{"formula": "an extra N atom in amorphous Ta75Si25", "case": "mean over cells, without zero-point energy", "xc": "r²SCAN", "remark": "not checked against measurements; the glass itself settled at a site, which makes this unsure; a most stable site has a host atom moved to another place, and a lower one may have been missed; for H in metallic glasses such barriers are mostly above the measured ones; a learned potential made the glass", "activation barrier for diffusion [eV]": 2.56}
{"formula": "one chlorine atom introduced into the amorphous W2C structure", "case": "in one cell, at the highest saddle of the easiest endless path, with nearby atoms W 2.26, W 2.32, W 2.36, W 2.43, C 2.58 Å away, without zero-point energy", "xc": "RPBE on rescaled r²SCAN geometries", "remark": "not checked against measurements; the glass itself settled at a saddle, which makes this unsure; a most stable site has a host atom moved to another place, and a lower one may have been missed; for H in metallic glasses such barriers are mostly above the measured ones; a learned potential made the glass", "activation barrier for diffusion [eV]": 3.93}
{"formula": "one boron atom introduced into the amorphous Al60Ti40 structure", "case": "in one cell, at the highest saddle of the easiest endless path, with nearby atoms Al 2.13, Al 2.18, Ti 2.23, Ti 2.46, Ti 2.55, Ti 2.58 Å away, without zero-point energy", "xc": "r²SCAN", "remark": "not checked against measurements; a site's energy may be too low, if the glass itself settled; a most stable site has a host atom moved to another place, and a lower one may have been missed; a learned potential made the glass", "activation barrier for diffusion [eV]": 2.14}
{"formula": "one carbon atom introduced into the amorphous TaN structure", "case": "zero-point energy omitted, average of the model structures", "xc": "r²SCAN", "remark": "not checked against measurements; a most stable site has a host atom moved to another place, and a lower one may have been missed; an unconverged hop may be higher; leaves out a cell with no converged saddle; for H in metallic glasses such barriers are mostly above the measured ones; a learned potential made the glass", "activation barrier for diffusion [eV]": 4.28}
{"formula": "one fluorine atom introduced into the amorphous WN structure", "case": "in one cell, at the highest saddle of the easiest endless path, with nearby atoms W 1.99, W 2.13, W 2.14, N 2.26, N 2.27 Å away, without zero-point energy", "xc": "PBEsol on rescaled r²SCAN geometries", "remark": "not checked against measurements; a cell of the glass isn't fully settled; the settled glass's own saddles weren't calculated, which makes the barrier unsure; a most stable site has a host atom moved to another place, and a lower one may have been missed; for H in metallic glasses such barriers are mostly above the measured ones; a learned potential made the glass", "activation barrier for diffusion [eV]": 2.57}
{"formula": "an extra C atom in amorphous Ta4N5", "case": "in one cell, at the highest saddle of the easiest endless path, with nearby atoms N 1.45, Ta 2.09, Ta 2.22, Ta 2.25, Ta 2.33 Å away, without zero-point energy", "xc": "PBEsol on rescaled r²SCAN geometries", "remark": "not checked against measurements; a most stable site has a host atom moved to another place, and a lower one may have been missed; for H in metallic glasses such barriers are mostly above the measured ones; a learned potential made the glass", "activation barrier for diffusion [eV]": 4.33}